Simulation summary

When HfPt2S2Se4 (C2/m) is calculated with GLLB-SC (remark: doubtful), the mean electron mass is 0.74 m_e.
We ran DFT (PBEsol) on CsRbK₂Sr₄Bi₄ (I4mm) and found that its mean electron mass is 0.16 m_e.
When CrInSe₃ (Cmc2₁) is calculated with r2SCAN+rVV10, the mean electron mass is 0.80 m_e.
When K3Na2I5 (Immm) is calculated with DFT (PBEsol), the mean electron mass is 0.30 m_e.